In3Ga9Al12Ge2As22 in P1, close pair | LDA (remark: doubtful: it includes the strain energy of another functional's geometry) | pair interaction energy (negative = attractive): -0.259 eV
Nb4Mo3Ir in Pmmm | PBEsol | mean atomic volume: 16.2 Å³ per atom
PbSbO2I, (110) film, about 11 Å thick (on the ordered crystal's own axes), with Cl for the outermost I | r²SCAN | VBM depth below vacuum: 5.94 eV
ordered MoP1.5As0.5 in Cm, (010) face, 7.9 Å film | BEEF-vdW (remark: doubtful: it includes the strain energy of another functional's geometry) | surface formation energy: 2.21 J/m2